First-principles data

| Compound | System | Theory | Remark | Shift of the top interface's electron barrier from the unmodified interface's [eV] |
|---|---|---|---|---|
| a shorted capacitor of wurtzite Al0.67Sc0.33N (0001) between Pt(111) electrodes | 8 cation planes thick, ordered alloy with zigzag chains of the rarer cation, fcc Pt strained to fit the film, abrupt single-domain model, with Mo in place of the metal of the electrode's first plane at its top interface, polarized away from the top interface | TASK on r2SCAN+rVV10 geometries | not checked against measurements; an electrode reconstructed | -1.26 |
| a shorted capacitor of wurtzite Al0.67Sc0.33N (0001) between Ti-ended TiN(111) electrodes | 8 cation planes thick, ordered alloy with zigzag chains of the rarer cation, rock-salt TiN strained to fit the film, abrupt single-domain model, with Nb in place of the metal of the electrode's first plane at its top interface, polarized away from the top interface | RPBE on r2SCAN+rVV10 geometries | not checked against measurements; the electrode is strained by up to 5.6% | -0.02 |
| a shorted capacitor of wurtzite Al0.67Sc0.33N (0001) between Mo(110) electrodes | 8 cation planes thick, ordered alloy with zigzag chains of the rarer cation, bcc Mo strained to fit the film, single domain, with Ti in place of the metal of the electrode's first plane at its top interface, polarized away from the top interface | RPBE on r2SCAN+rVV10 geometries | not checked against measurements | -0.49 |
| a shorted capacitor of polar (Pca21) Hf0.5Zr0.5O2 (001) between Ti-ended TiN(111) electrodes | 8 cation planes thick, ordered alloy, rock-salt TiN strained to fit the film, abrupt single-domain model, polarization counted from cubic fluorite, with Pt in place of the metal of the electrode's first plane at its top interface, polarized away from the top interface | LDA on r2SCAN+rVV10 geometries | not checked against measurements; an electrode reconstructed; the film became distorted at an interface; the reference film became distorted at an interface | 1.51 |
| MFM capacitor at V = 0 (film: Pca21 Hf0.5Zr0.5O2 (111), both electrodes: Ru (0001)) | 6-cation-layer film, cation-ordered, strained hcp Ru electrodes matching the film, abrupt single domain, cubic fluorite taken as zero polarization, W in place of Ru in the top electrode's first plane, the top interface at the tail of P | r2SCAN+rVV10 | not checked against measurements | -0.26 |
| MFM capacitor at V = 0 (film: Pca21 Hf0.5Zr0.5O2 (001), both electrodes: W (110)) | 8 cation planes, ordered alloy, bcc W strained to fit the film, single-domain abrupt model, P vs cubic fluorite, top-interface electrode layer of Ru instead of W, P↓ away from the top | RPBE on r2SCAN+rVV10 geometries | not checked against measurements | 0.37 |